DFT results

- anatase TiO2 with 2 Ga for Ti and 1 O vacancy in 8 formula units, lowest arrangement found, stress-free, space group C2/m, the ideal anatase cell's axes a ≤ b: PBEsol on r2SCAN+rVV10 geometries (remark: this method missed its lab check; the anatase cell is probably only metastable) optical permittivity along a 5.70, optical permittivity along b 5.12, optical permittivity along c 5.29
- SrTiO3 (perovskite, 4 f.u. cell, 1 La in place of Sr, 1 Al in place of Ti), lowest arrangement found, (001) film clamped to the lattice of LaNiO3, space group P2, pseudocubic axes a ≤ b: DFT-LDA (remark: the same calculation in PBEsol on the r2SCAN+rVV10 structure missed its lab check; for one orientation of the dopants) optical permittivity along a 5.66, optical permittivity along b 5.80, optical permittivity along c 5.67
- perovskite SrTiO3 supercell of 4 formula units with 1 Ti replaced by Sc and another 1 by Ta, stress-free P1 cell, most stable ordering found, pseudocubic frame with a ≤ b ≤ c: PBEsol on r2SCAN+rVV10 geometries (remark: this method missed its lab check; its symmetry isn't settled) optical permittivity along a 5.34, optical permittivity along b 5.34, optical permittivity along c 5.42
- Ca3Zr2O7 member of the Ruddlesden-Popper homologous series, (001) film at +2% biaxial strain, space group Cmc21, the ideal Ruddlesden-Popper cell's axes a ≤ b: GGA-PBEsol (remark: the same calculation in PBEsol on the r2SCAN+rVV10 structure missed its lab check) optical permittivity along a 4.40, optical permittivity along b 4.40, optical permittivity along c 4.26
- perovskite SrTiO3 supercell of 4 formula units with 1 Ti replaced by Y and another 1 by Nb, stress-free P1 cell, most stable ordering found, pseudocubic frame with a ≤ b ≤ c: DFT-LDA (remark: the same calculation in PBEsol on the r2SCAN+rVV10 structure missed its lab check) optical permittivity along a 5.13, optical permittivity along b 5.14, optical permittivity along c 5.17
- perovskite BaTiO3 supercell of 8 formula units with 1 O replaced by N and another 1 by F, most favorable arrangement found, cell and ions relaxed, space group Cm (No. 8), referred to pseudo-cubic axes a ≤ b ≤ c: DFT-LDA (remark: the same calculation in PBEsol on the r2SCAN+rVV10 structure missed its lab check) optical permittivity along a 6.43, optical permittivity along b 6.43, optical permittivity along c 5.97
- TiO2:Si (rutile, 1 Si_Ti in 8 f.u.), (101) film coherently strained to SnO2, space group P1, axes of the ideal rutile cell: GGA-PBEsol (remark: the same calculation in PBEsol on the r2SCAN+rVV10 structure missed its lab check) optical permittivity along a 5.58, optical permittivity along b 5.53, optical permittivity along c 7.41
- perovskite SrTiO3/LaScO3 (111) superlattice, 1 and 1 cation planes in turn, stress-free, space group Pc, pseudocubic axes a ≤ b ≤ c: PBEsol on r2SCAN+rVV10 geometries (remark: this method missed its lab check) optical permittivity along a 5.43, optical permittivity along b 5.47, optical permittivity along c 5.47
- perovskite CaZrO3, (111) film at +2% biaxial strain, space group P21/c, pseudocubic axes a ≤ b ≤ c: PBEsol on r2SCAN+rVV10 geometries (remark: this method missed its lab check) optical permittivity along a 4.71, optical permittivity along b 4.71, optical permittivity along c 4.65
- TiO2 anatase, I41/amd film, (001) orientation, biaxial strain of -1%, a ≤ b along the ideal anatase axes: DFT-LDA (remark: the same calculation in PBEsol on the r2SCAN+rVV10 structure missed its lab check) optical permittivity along a 6.87, optical permittivity along b 6.87, optical permittivity along c 6.21
- SrTiO3 perovskite, (110) film at +1% biaxial strain, space group Cc, pseudocubic axes a ≤ b: PBEsol on r2SCAN+rVV10 geometries (remark: this method missed its lab check; its symmetry isn't settled) optical permittivity along a 6.20, optical permittivity along b 6.20, optical permittivity along c 5.90
- anatase polymorph of TiO2 with 1 In and 1 V incorporated substitutionally at Ti sites for every 8 formula units, lowest arrangement found, stress-free, space group Cmm2, the ideal anatase cell's axes a ≤ b: DFT-LDA (remark: the same calculation in PBEsol on the r2SCAN+rVV10 structure missed its lab check) optical permittivity along a 6.79, optical permittivity along b 6.43, optical permittivity along c 5.84